At the HSE06 level, KGdS2 (11-20) in R-3m, No. 166 (thickness t = 4.0 Å) shows a largest single-site spin moment (m_max) of 6.881 μ_B.
According to PBEsol, a sheet of copper germanate has a largest single-site spin moment (m_max) of 0.611 μ_B.
At the r2SCAN level, the neutral phosphorus vacancy (site 2 of 5) in Al8P7As in Amm2, No. 38 (periodic cell with 32 atoms) shows a largest single-site spin moment (m_max) of 0.080 μ_B.
According to HISS, a (001) film of HfVO4 (about 10 Å thick ({110} on the underlying tetragonal axes)) has a largest single-site spin moment (m_max) of 0.886 μ_B.
At the r2SCAN+D3(BJ) level, an iridium-on-selenium substitution in beta-indium monoselenide in P63/mmc, No. 194 (1/16 substitution) shows a largest single-site spin moment (m_max) of 0.305 μ_B.
At the r2SCAN+SOC level, ScIrCoIn (110) in F-43m, No. 216 (thickness t = 4.4 Å) shows a largest single-site spin moment (m_max) of 1.681 μ_B and a magnitude of the largest atomic orbital magnetic moment of 0.076 μ_B.
According to LDA, Sc2V2O7 (010) in C2/m, No. 12 (thickness t = 13.3 Å) has a largest single-site spin moment (m_max) of 1.054 μ_B.
According to HSEsol, BaSrCrO4 in P21/m has a largest single-site spin moment (m_max) of 1.594 μ_B.
At the PBEsol level, the (11-20) surface of NiGeO3 in R-3 (4.9 Å film) shows a largest single-site spin moment (m_max) of 1.523 μ_B.
At the r2SCAN+rVV10 level, Sr4IrO6 in R-3c shows a largest single-site spin moment (m_max) of 0.516 μ_B.
At the r2SCAN level, praseodymium oxysulfide in P-3m1, No. 164 shows a largest single-site spin moment (m_max) of 1.847 μ_B.
According to HSE06, ErH3O3 in P63/m, No. 176 (remark: not the ground state) has a largest single-site spin moment (m_max) of 2.959 μ_B.
According to r2SCAN, the (100) surface of TbAgTe2 in P-421m (3.5 Å film) (remark: not the ground state) has a largest single-site spin moment (m_max) of 5.831 μ_B.
At the rev-vdW-DF2+SOC level, neptunyl(VI) fluoride in R-3m, No. 166 shows a largest single-site spin moment (m_max) of 0.841 μ_B and a magnitude of the largest atomic orbital magnetic moment of 2.244 μ_B.
According to PBEsol, BaLa2FeS5 in I4/mcm (remark: doubtful: it relaxed to a cell whose proportions differ from the given one's by over 8%) has a largest single-site spin moment (m_max) of 3.013 μ_B.
At the LDA level, K2FeCuC6N6 in P-1 shows a largest single-site spin moment (m_max) of 0.549 μ_B.
According to PBEsol, Cs2TlTiCl6 in R-3, No. 148 has a largest single-site spin moment (m_max) of 0.822 μ_B.
According to rVV10, a sheet of InCrS3 in Cmc21, No. 36 (2-layer-thick film) has a largest single-site spin moment (m_max) of 2.830 μ_B.
According to HSE06, UWB4 in Cmmm (remark: doubtful) has a largest single-site spin moment (m_max) of 1.562 μ_B.
According to TASK, an indium-on-strontium substitution (10-fold site) in palmierite-type strontium orthovanadate (doped with 16.7% indium) has a largest single-site spin moment (m_max) of 0.475 μ_B.
According to HSE06, Rb2MnI6 (111) in Fm-3m, No. 225 (thickness t = 6.4 Å) has a largest single-site spin moment (m_max) of 4.003 μ_B.
According to r2SCAN, Rb4K8Tl4SeCl15 in Cm has a largest single-site spin moment (m_max) of 0.536 μ_B.
According to r2SCAN, As substituting for Se in LiHSe in Cc (1 in 24) (remark: doubtful: the result may have an error that comes from the set-up or the analysis) has a largest single-site spin moment (m_max) of 0.101 μ_B.
According to PBEsol, ilmenite nickel(II) titanate in R-3, No. 148 has a largest single-site spin moment (m_max) of 1.486 μ_B. In experiments on it, the ordered moment is 2.3 μB (for Ni, neutron diffraction).